Computed values

Q: What does MACE-MPA-0+D3(BJ) (machine-learned potential) give for InGa2AlO6 (space group R3) (-0.5% biaxial strain in the (0001) plane)?
A: The volume is 10.1 Å³/atom.

Q: What does r²SCAN give for zinc-blende mercuric telluride (remark: doubtful: it includes the strain energy of another functional's geometry)?
A: The energy relative to the P3221 structure is -51.72 meV/atom.